Computed values

hydroxylated monoclinic HfO2(-111), with 2.3 terminal OH and 2.3 bridging OH per nm², surface Hf atom (bonded to 6 O, and to C of the adsorbate; 1.6 Å below the adsorbate-free surface's top heavy atom) beside intact adsorbed RuCp2, coverage 0.76 per nm² by r²SCAN ΔSCF on r²SCAN+rVV10 geometries (remark: its lab check passed, but had no case like this; its calibration, in a metal, may not carry over; less sure, as electrons probably drifted into a level that the hole pulls down; less sure for a transition metal in a compound) => Hf 4f7/2 binding energy (referenced to the vacuum level of the adsorbate-free surface, calibrated to one measured line) 21.54 eV